| Formula | Space group | System | Theory | Remark | Result |
|---|---|---|---|---|---|
| 4H-SiC | P6_3mc, no. 186 | Mg_Si, 4H polytype, charge 0, spin 1, on the quasi-cubic site of Si, about Cs symmetry, nucleus: Si with 4 C at 1.86 to 1.90 Å, 1.86 Å from the atom with the most spin | PBEsol on HSE06 geometries | - | Voronoi spin population of the atom 0.008 electrons |
| diamond cubic Si | Fd-3m, no. 227 | Ge_Si–H_i complex, charge 0, spin 1/2, about C3v symmetry, nucleus: Si with 4 Si at 2.34 to 2.36 Å, 8.15 Å from the atom with the most spin, mean of 3 alike | DD-PBE0 on HSE06 geometries | this charge is never the stable one; probably depends on the cell's size | Voronoi spin population of the atom 0.010 electrons |
| monoclinic HfO2 | P21/c | C on O's site, charge +1, spin 1/2, on the O site with 3 Hf at a mean 2.08 Å, about C1 symmetry, nucleus: Hf with 7 O at 2.05 to 2.24 Å, 3.03 Å from the atom with the most spin | DFT-HSE06 | - | Voronoi spin population of the atom 0.008 electrons; atomic d spin population ρd (PAW sphere) 0.007 electrons |